Computed values

Task: estimate the DD-r2SCAN + one-dimensional multiphonon theory with HSE06 coupling result for a defect pair of Nb at the Hf position and an O vacancy (NbHf–VO) in monoclinic hafnia (on the O site with 4 Hf neighbours at a mean 2.20 Å, net spin 0 μB at charge +1 and 1 μB at charge 0) (remark: other routes probably dominate; such values missed their lab check badly, and real capture can be far faster).
Answer: electron-capture cross section of the +1 charge state at 300 K, direct multiphonon process 5.1e-19 cm²